DFT results

With HSE06, we obtain for the (001) surface of Li4SeO5 in C2/c (15.5 Å film) a surface energy of 0.6 J/m2.

Calculations on the ordered AlP0.4Sb0.6(11-20) surface in R3m, #160 (4.2 Å film) with r2SCAN yield a surface energy of 0.5 J/m2.